Simulation summary

tetragonal NbMoO₅ in I4mm, #107, at 5 GPa / r2SCAN / DOS within ~0.2 eV of EF: 0.270 states/eV per atom
orthorhombic Ba₄AlSn₃ in Pmm2, #25, +3.6% biaxial strain in the (001) plane, other dimensions held / RPBE / DOS within ~0.2 eV of EF: 0.430 states/eV per atom / strain energy: 20.71 meV per atom / average in-plane stress (tensile positive): 2.081 GPa
Ta3Nb2N5 in Amm2, +1% biaxial strain in the (001) plane, other dimensions held / optB88-vdW / DOS within ~0.2 eV of EF: 0.058 states/eV per atom
BiVS4 in P-6m2, +1.6% uniaxial strain along [11-20] / PBE+D3(BJ) / DOS within ~0.2 eV of EF: 0.715 states/eV per atom / near-EF spin polarization: -18.37 % / max. atomic spin moment ms: 0.854 Bohr magnetons / strain energy: 1.466 meV per atom / σ_uniaxial (tensile > 0): 1.232 GPa
rhombohedral RuCo₃ in R3̄m, #166, -2% biaxial strain in the (0001) plane / PBE / DOS within ~0.2 eV of EF: 1.304 states/eV per atom / mean carrier speed at the Fermi energy: 3.145 10⁵ m/s / near-EF spin polarization: -33.70 % / max. atomic spin moment ms: 1.660 Bohr magnetons
tetragonal SrRu₂PbO₆ in P4/mmm, #123, at 2 GPa / PBE / DOS within ~0.2 eV of EF: 0.965 states/eV per atom
HfTiN2 in C2/m, +2.4% biaxial strain in the (001) plane / LDA / DOS within ~0.2 eV of EF: 0.441 states/eV per atom
tetragonal BaCoAgIn₂ in I4mm, #107 / PBEsol / DOS within ~0.2 eV of EF: 0.915 states/eV per atom / near-EF spin polarization: -18.79 %
B2 TaMo / PBEsol / DOS within ~0.2 eV of EF: 0.591 states/eV per atom / mean carrier speed at the Fermi energy: 7.962 10⁵ m/s
Sb2B3N5 in R3m, on the lattice of In2B3N5 / PBEsol / DOS within ~0.2 eV of EF: 0.193 states/eV per atom
PdSn in Pnma / r2SCAN / DOS within ~0.2 eV of EF: 0.226 states/eV per atom
fluorite-type PtAl₂ in Fm3̄m, #225, +2% biaxial strain in the (001) plane, other dimensions held / PBE / DOS within ~0.2 eV of EF: 0.409 states/eV per atom / mean carrier speed at the Fermi energy: 9.700 10⁵ m/s / strain energy: 11.55 meV per atom / average in-plane stress (tensile positive): 5.103 GPa
hexagonal MnS in P6₃/mmc, #194, at 2 GPa / PBE / DOS within ~0.2 eV of EF: 0.673 states/eV per atom / mean carrier speed at the Fermi energy: 3.486 10⁵ m/s / near-EF spin polarization: -18.64 % / max. atomic spin moment ms: 2.088 Bohr magnetons [experiment: MnS (α, Fm-3m) at ambient pressure: ordered moment = 5 μB (for Mn, low temperature, neutron diffraction)]
tetragonal HfMoSe₅ in I4mm, #107 / AM05 / DOS within ~0.2 eV of EF: 0.620 states/eV per atom
TaWS₂Se₂, 2D sheet / r2SCAN / DOS within ~0.2 eV of EF: 0.392 states/eV per atom
MgAl in R-3m, +1.5% uniaxial strain along [1-100], other dimensions held / PBEsol / DOS within ~0.2 eV of EF: 0.413 states/eV per atom / mean carrier speed at the Fermi energy: 11.79 10⁵ m/s / strain energy: 1.221 meV per atom / σ_uniaxial (tensile > 0): 1.412 GPa
hexagonal Fe₇Ru in P6̄m2, #187, at 8 GPa / PBEsol (remark: doubtful) / DOS within ~0.2 eV of EF: 1.070 states/eV per atom
SrZnOsO4 in I4mm / PBE / DOS within ~0.2 eV of EF: 0.426 states/eV per atom
tetragonal FeCo₂CSn in P4/mmm, #123 / r2SCAN / DOS within ~0.2 eV of EF: 0.430 states/eV per atom / near-EF spin polarization: -9.87 % / max. atomic spin moment ms: 2.001 Bohr magnetons
tetragonal Ti₂AgCu in P4mm, #99 / AM05 / DOS within ~0.2 eV of EF: 0.583 states/eV per atom / mean carrier speed at the Fermi energy: 3.722 10⁵ m/s
hexagonal MnNiP in P6̄2m, #189, -0.8% biaxial strain in the (0001) plane / PBE / DOS within ~0.2 eV of EF: 0.596 states/eV per atom / near-EF spin polarization: -54.25 % / max. atomic spin moment ms: 2.292 Bohr magnetons / strain energy: 1.259 meV per atom / average in-plane stress (tensile positive): -2.494 GPa
CoRuGeSi in P4mm / LDA / DOS within ~0.2 eV of EF: 0.691 states/eV per atom / mean carrier speed at the Fermi energy: 2.378 10⁵ m/s
CsCl-type CoFe / r2SCAN / DOS within ~0.2 eV of EF: 0.374 states/eV per atom / mean carrier speed at the Fermi energy: 6.287 10⁵ m/s / near-EF spin polarization: -31.66 % / max. atomic spin moment ms: 2.996 Bohr magnetons [experiment: ordered moment = 2.8 μB (for Fe, ordered alloy, approximate, neutron diffraction and magnetization)]
tetragonal Re₃Mn₃In₂C₂ in P4mm, #99, +1% biaxial strain in the (110) plane / PBEsol (remark: not the ground state) / DOS within ~0.2 eV of EF: 0.906 states/eV per atom / near-EF spin polarization: -2.09 % / max. atomic spin moment ms: 2.103 Bohr magnetons / strain energy: 1.635 meV per atom / average in-plane stress (tensile positive): 2.118 GPa